Computed values

Q: What does HSE06 on r²SCAN geometries give for an O atom (neighbours Ga at 1.82 Å (which has 4 O), Ga at 1.91 Å (5 O), Ga at 1.95 Å (5 O); 3.56 Å from the defect) at an O vacancy holding one H (charge -1; as H on metal; the missing O was bonded to 3 Ga; nearest metals Ga at 1.8 Å, Ga at 1.8 Å, Ga at 2.5 Å, Ga at 3.4 Å and Ga at 3.7 Å) in amorphous Ga-Zn oxide (Ga:Zn = 5:1) (remark: such values missed their lab check; a learned potential made the glass; metals trap two of the electrons)?
A: The ¹⁷O quadrupolar coupling constant C_Q is 5.33 MHz and the quadrupolar asymmetry parameter η<sub>Q</sub> is 0.41.